compound & space group & system & functional & remark & result & observed \\
\hline
Ga$_{7}$Zn$_{4}$O$_{4}$N$_{7}$HF & Pmn2$_{1}$ & (010) slab & r2SCAN+rVV10 & - & ionisation energy I at the semilocal level 8.90 eV; semi-local DFT electron affinity (EA) 7.32 eV & - \\
LuF3 & P-3c1 & - & DFT (r2SCAN) & - & D$_{calc}$ 8.79 g/cm³; E$_{compound}$ − E$_{competing}$ phases 46 meV per atom; cohesive energy (E$_{coh}$) 6.09 eV per atom & LuF3 (orthorhombic, Pnma): density = 8.29 g/cm³ \\
Al$_{2}$Fe$_{3}$Si$_{3}$ & P$\bar{1}$ & (010) slab & r2SCAN+rVV10 & about 0.6 eV less on a face of like energy & semi-local DFT electron affinity (EA) 4.28 eV; ionisation energy I at the semilocal level 4.69 eV & - \\
RbHf7Nb2N10 & R-3m & - & DFT (r2SCAN) & - & compression modulus 226 GPa & - \\